According to HSE06, Mg2Pd2Sn [Immm] (remark: without LO-TO splitting) has a highest optical phonon frequency at Γ of 290 1/cm.
At the HSE06 level, barium molybdate(VI) [Cmcm] shows a computed smallest valence-to-conduction band gap at the same k-point of 5.533 eV. In experiments on BaMoO4 (scheelite, I41/a), the optical gap is 4.3 eV (powder, solid-state synthesis at 900 C, crystallite size 154 nm, UV-Vis absorption).
According to TASK, LiScC [F-43m] has a computed energy band gap of 1.52 eV.
At the LDA level, Cu2Ga2Se3Te [C2] (+1.2% [100]/[010] shear strain) shows an E_strain of 0.433 meV/atom and a shear stress of 0.517 GPa.
At the HSE06 level, trirubidium phosphide [P6/mmm] (remark: doubtful: it includes the strain energy of another functional's geometry) shows a formation energy of -0.11 eV atom⁻¹.
At the TM level, Sn5S4Se [I4/mmm] (remark: doubtful: it includes the strain energy of another functional's geometry) shows a formation energy of -0.47 eV atom⁻¹.
At the PET-MAD-S 1.6 (machine-learned potential) level, ScRhAu2 [P4/mmm] shows a volume per atom of 16.7 Å³/atom.
At the r2SCAN level, SbInSe2 [Cm] (remark: doubtful) shows a conduction-band effective mass of 0.25 m0.